Computed values

α-As₂Te₃ [C2/m], Ge_As defect, on the 4i site with 6 Te neighbours at a mean 2.87 Å | r2SCAN+rVV10 | nearest-neighbor Ge-Te distance (charge state +1): 2.58 Å | off-center displacement of Ge (charge state +1): 0.91 Å | nearest-neighbor Ge-Te distance (charge state -1): 2.80 Å | off-center displacement of Ge (charge state -1): 0.07 Å